DFT results

[r2SCAN + Boltzmann transport with a constant mean free path] C15 NaPt₂ in No. 227, r2SCAN structure (remark: this method missed its lab check): ordinary low-field Hall coefficient RH at 295 K (negative for electrons) = 1.79 ×10⁻¹⁰ m³/C
[PBEsol + Boltzmann transport with a constant relaxation time] orthorhombic CuGe₄Zr₂ in No. 63, r2SCAN structure, axes c < a < b (remark: the same calculation in r2SCAN missed its lab check on Hall coefficients for a constant mean free path; so anisotropic that a polycrystal's value can lie far from the mean): ordinary RH at 295 K (H ∥ a, low-field limit, negative if electron-like) = 10.0 ×10⁻¹⁰ m³/C, low-field ordinary Hall constant at 295 K for a field applied along the b direction (positive if hole-like) = 1.13 ×10⁻¹⁰ m³/C, low-field ordinary Hall coefficient RH at 295 K for B ∥ c = 10.2 ×10⁻¹⁰ m³/C, ordinary ⟨RH⟩ (295 K, B → 0, orientation average) = 7.12 ×10⁻¹⁰ m³/C
[HSE06 + Boltzmann transport with a constant relaxation time] tetragonal BaSi₂Zn₂ in No. 139, r2SCAN structure (remark: the same calculation in r2SCAN missed its lab check on Hall coefficients for a constant mean free path; a component's sign depends on the scattering that is assumed): ordinary RH at 295 K (H ∥ a, low-field limit, negative if electron-like) = 6.09 ×10⁻¹⁰ m³/C, low-field ordinary Hall coefficient RH at 295 K for B ∥ c = -1.15 ×10⁻¹⁰ m³/C, ordinary ⟨RH⟩ (295 K, B → 0, orientation average) = 3.68 ×10⁻¹⁰ m³/C
[PBEsol + Boltzmann transport with a constant relaxation time] half-Heusler AgMgSb, r2SCAN structure (remark: the same calculation in r2SCAN missed its lab check on Hall coefficients for a constant mean free path; without dispersion, so weakly bound layers or chains may lie too far apart; the mean Hall coefficient's sign depends on the scattering that is assumed): ordinary low-field Hall coefficient RH at 295 K (negative for electrons) = -0.549 ×10⁻¹⁰ m³/C